DFT results

Crystal; Space group; Theory; Density [g/cm³]; Cohesive energy [eV/atom]
LaBiO2Te; I4mm; r²SCAN+rVV10; 8.02; 5.14